Computed values

* Al on Si's site near the interface of SiO2 on Si(001), 3.6 Å into the Si from interface 1: TASK (remark: one site in one model; shallow levels aren't counted) Fermi-level-independent charge state within the band gap of Si -1 e